Task: estimate the r²SCAN result for the (110) surface of Li4UO5 in I4/m (ending in Li over O, from the bulk band edges).
Answer: EA 3.41 eV

Q: What does r²SCAN give for the (001) surface of Zn₂MoO₄(SeO₃) in P2₁, no. 4 (top layer ZnO, then O, from the bulk band edges)?
A: The EA is 3.75 eV.

Q: What does r²SCAN give for the (112) surface of AgCu2PS4 in I-42m (ending in 2 S over S, from the bulk band edges)?
A: The EA is 3.96 eV.

Q: What does r²SCAN give for the (110) surface of Ag2GaBSe4 in I-4 (ending in Se over AgGa, from the bulk band edges)?
A: The EA is 4.22 eV.

Task: estimate the r²SCAN result for a (01-18)-oriented Sr₄AgF₁₀ surface in R-3m, no. 166 (top layer F, then F and Sr, from the bulk band edges).
Answer: EA 5.84 eV

Task: estimate the r2SCAN+rVV10 result for a (10-11)-oriented Ba₃V₂Se₈ surface in R-3m, no. 166 (top layer half a plane of Ba, then BaSe, from the bulk band edges).
Answer: EA 3.40 eV

Q: What does HSE give for a (11-20)-oriented CsNiCl₃ surface in P6₃/mmc, no. 194 (top layer Cl, then CsNiCl, from the bulk band edges)?
A: The EA is 3.25 eV.

Q: What does HSE give for the (111) surface of Ba2MgUO6 in Fm-3m (ending in half a plane of Mg over BaO3, from the bulk band edges)?
A: The EA is 1.34 eV.

Q: What does HSE give for a (011)-oriented LaP₇ surface in P2₁/c, no. 14 (top layer P (out of LaP₂), then half a plane of P, 2 P, LaP (out of LaP₂) and 2 P, from the bulk band edges)?
A: The EA is 4.18 eV.

Task: estimate the HSE result for the (100) surface of rutile ZnF2 in P42/mnm (ending in F over Zn, from the bulk band edges).
Answer: EA 4.38 eV

Task: estimate the HSE result for a (31-42)-oriented Ba₃In(BO₃)₃ surface in R-3, no. 148 (top layer Ba (out of Ba₃B₃O₃), then O, half a plane of O, half a plane of O, Ba₂B₃O₃ (out of Ba₃B₃O₃) and 3 O, from the bulk band edges).
Answer: EA 0.64 eV

Task: estimate the HSE result for the (40-1) surface of Ge2SeS3 in Cm (ending in S over S, from the bulk band edges).
Answer: EA 4.40 eV

Q: What does r2SCAN+U+rVV10 give for a (11-1)-oriented C₄H₈K₂N₄NiO₁₀ surface in P2₁/c, no. 14 (top layer K (out of KHO), then O (out of CHON), half a plane of C₂O₂, H₂O₂, ON, KHO, C, CHN (out of CHON), HO (out of KHO) and HO, from the bulk band edges)?
A: The EA is 2.20 eV.

Q: What does r²SCAN give for a (001)-oriented SrGa₂As₂ surface in P2/m, no. 10 (top layer SrGa, then As, from the bulk band edges)?
A: The EA is 2.72 eV.

Q: What does r²SCAN give for a (311)-oriented half-Heusler TaCoSn surface (top layer Sn, then Ta, from the bulk band edges)?
A: The EA is 3.68 eV.

Task: estimate the HSE result for the (001) surface of SrGeOSe2 in P212121 (ending in Se over Sr, from the bulk band edges).
Answer: EA 2.51 eV

Q: What does r²SCAN give for a (100)-oriented Na₅Al₃F₁₄ surface in P4/mnc, no. 128 (top layer 2 Na, then half a plane of F and 2 F, from the bulk band edges)?
A: The EA is -0.46 eV.

Q: What does HSE give for a (001)-oriented Ag₂MgGeTe₄ surface in I-42m, no. 121 (top layer half a plane of Ag, then 2 Te, from the bulk band edges)?
A: The EA is 4.28 eV.

Q: What does r2SCAN+rVV10 give for a (100)-oriented SeS₂ surface in P1, no. 1 (top layer S, then 2 Se, from the bulk band edges)?
A: The EA is 4.04 eV.

Q: What does r²SCAN give for a (10-10)-oriented GdCuO₂ surface in P6₃/mmc, no. 194 (top layer CuO₂, then 2 Gd, from the bulk band edges)?
A: The EA is 2.19 eV.

Q: What does HSE give for the (101) surface of MgMn2Se3 in Immm (ending in MnSe over MgSe, from the bulk band edges)?
A: The EA is 2.94 eV.

Task: estimate the HSE result for a (11-24)-oriented BiScMoO₆ surface in P-31c, no. 163 (top layer O, then O and BiScMoO₂, from the bulk band edges).
Answer: EA 4.93 eV

Q: What does HSE give for a (110)-oriented La₃VO₆ surface in Cmc2₁, no. 36 (top layer O, then La, O and V, from the bulk band edges)?
A: The EA is 0.55 eV.

Q: What does r2SCAN+U give for a (201)-oriented Sr₃CoNb₂O₉ surface in C2/m, no. 12 (top layer SrO (out of Sr₃O₃), then CoNb₂O₆, from the bulk band edges)?
A: The EA is 1.51 eV.